First-principles data

crystal  symmetry  method  formation energy [eV per atom]
VCs2I6  I4/mmm  r2SCAN+rVV10  -1.12